DFT results

Formula, Symmetry, Functional, Compression modulus [GPa]
monoclinic ordered Sn0.3125Ge0.0625Si0.625, P2, GFN1-xTB (tight binding), 66
NaSr2AsI2, P-6m2, PET-MAD-S 1.6 (machine-learned potential), 26
rhombohedral PdNi3, R-3m, MACE-MPA-0 (machine-learned potential), 201
hexagonal AlTa8HfC6, P-6m2, MACE-MPA-0 (machine-learned potential), 269